Simulation summary

Calculations on La8Co2C (C2/m) with r2SCAN yield a d ln M/d ln V of 3.62 and a B of 20.3 GPa.
With r2SCAN, we obtain for Ba2GaGe (Amm2) a d ln M/d ln V of -0.11 and a B of 27.8 GPa.